Formula, Symmetry, System, Functional, Remark, Result
GaAlAsSb, R3m, +3% biaxial strain in the (0001) plane, DFT (PBEsol), doubtful: the gap is so narrow that the bands may be inverted, directionally averaged hole effective mass (harmonic mean) 0.096 m₀
ScAu2, I4/mmm, -, PET-OMat-S (machine-learned potential), -, lowest zone-center optical phonon frequency (negative if imaginary) 87.64 cm-1